[r2SCAN+rVV10] cubic Au₃TaTe₄ (P4̄3m), (111) facet: surface energy per unit area = 0.5 J m⁻²
[r2SCAN+rVV10] tetragonal RbKSn₂ (I4₁/acd), (101) facet: surface energy per unit area = 0.3 J m⁻²
[r2SCAN+rVV10] orthorhombic CsPt₂Te₃ (Pmmn), (101) facet: surface energy per unit area = 0.3 J m⁻²
[r2SCAN] tetragonal Cs₈(NO₂)(N₃)₇ (P4₂cm), (111) facet: surface energy per unit area = 0.1 J m⁻²
[r2SCAN+U+rVV10] monoclinic CuNb₂O₆ (P2₁/c), (110) facet: surface energy per unit area = 0.9 J m⁻²
[r2SCAN] ternary skutterudite Rh₂Ge₃Se₃, (101̄4) facet: surface energy per unit area = 1.0 J m⁻²
[r2SCAN+rVV10] Sc2TeS (R3m), (01-15) surface: surface energy per unit area = 0.9 J m⁻²
[r2SCAN] orthorhombic Li₅Mg₂Cd₂ZnTe₅Br₅ (Pmm2), (100) facet: surface energy per unit area = 0.3 J m⁻²
[r2SCAN+rVV10] rhombohedral Ga₁₅PbSnSb₁₅ (R3m), (011̄2) facet: surface energy per unit area = 0.8 J m⁻²
[r2SCAN] Zn(OH)Cl (Pbca), (001) surface: surface energy per unit area = 0.1 J m⁻²
[r2SCAN] Sr2SmNbO6 (P21/c), (001) surface: surface energy per unit area = 1.1 J m⁻²
[r2SCAN+rVV10] cubic LiWIn₂₆P₂₆ (F4̄3m), (110) facet: surface energy per unit area = 0.8 J m⁻²